Simulation summary

When the Ge–C complex (GeSi–CSi) in α-quartz silica (P3₂21) (charge 0) is calculated with DFT-r2SCAN, the atoms-in-molecules (AIM) charge of one oxygen atom 2.8 Å from the defect's center is -1.46 e, the atoms-in-molecules (AIM) charge of one silicon atom 3.2 Å from the defect's center is 3.26 e, the atoms-in-molecules (AIM) charge of one silicon atom 3.5 Å from the defect's center is 3.26 e, the atoms-in-molecules (AIM) charge of one silicon atom 3.6 Å from the defect's center is 3.26 e, the atoms-in-molecules (AIM) charge of one silicon atom 3.8 Å from the defect's center is 3.26 e and the atoms-in-molecules (AIM) charge of one silicon atom 3.9 Å from the defect's center is 3.25 e.
We ran rev-vdW-DF2 on the Al₃Sc(111) slab with one Ni atom substituted at the Al site 2.5 Å below its Al/Sc-terminated surface and found that its perpendicular height of nickel measured from the outermost atoms of the clean surface is -2.56 Å, its Ni offset from the lattice site is 0.09 Å, its d_min(Ni–Al) is 2.77 Å, its d_min(Ni–Sc) is 2.85 Å, its net Bader charge of Ni is -1.07 e and its maximal displacement magnitude among host atoms is 0.17 Å.
When an O atom (of a hydroxyl; neighbours In at 2.19 Å (which has 6 O), In at 2.21 Å (6 O), In at 2.44 Å (6 O); H at 0.966 Å; 0.97 Å from the defect) at interstitial H (charge +1; as a hydroxyl; nearest metals Zn at 2.3 Å, In at 2.6 Å, In at 2.7 Å, In at 2.7 Å and Zn at 3.0 Å) in amorphous 5:1:3 indium-gallium-zinc oxide (1 eV broadening, energy scale calibrated to ZnO's measured peak) is calculated with LAK with a full core hole on r2SCAN geometries (remark: such values missed their lab check; a learned potential made the glass), the O K-edge absorption onset at a cross section of 0.25 Mb is 532.86 eV, the O K-edge XAS centroid (528–548 eV) is 539.52 eV, the position of the 1st of 3 absorption peaks at the O K edge is 534.9 eV, the energy of the 2nd of 3 maxima in the oxygen K-edge X-ray absorption spectrum is 541.2 eV and the photon energy at the 3rd of 3 O K-edge absorption maxima is 547.0 eV.
When a shorted capacitor of polar (Pca21) Hf0.5Zr0.5O2 (111) between Si-ended CoSi2(111) electrodes (6 cation planes thick, ordered alloy, fluorite-type CoSi2 strained to fit the film, abrupt single-domain model, polarization counted from cubic fluorite, planes counted from the interface that the polarization points away from) is calculated with r2SCAN+rVV10 (remark: not checked against measurements), the local density of states at the Fermi energy in cation plane 1 is 0.027 per eV per cation, the local density of states at the Fermi energy in cation plane 2 is 0.0013 per eV per cation, the local density of states at the Fermi energy in cation plane 3 is 8.5e-05 per eV per cation, the local density of states at the Fermi energy in cation plane 4 is 0.00028 per eV per cation, the local density of states at the Fermi energy in cation plane 5 is 0.0080 per eV per cation and the local density of states at the Fermi energy in cation plane 6 is 0.11 per eV per cation.